Calculated properties

DFT-r2SCAN predicts that an O atom (bonded to 2 In and 1 Zn; 3.40 Å from the defect) at interstitial H (charge -1; as H on metal; nearest metals Zn at 1.7 Å, In at 1.8 Å, Zn at 2.9 Å, In at 3.2 Å and Ga at 3.3 Å) in reduced-density amorphous InGaZnO4 (ρ = 4.75 g cm⁻³) (remark: such values missed their lab check; a learned potential made the glass; usually not the lowest form at this charge) has a ¹⁷O QCC (C_Q) of 5.26 MHz and an electric field gradient asymmetry parameter of 0.37.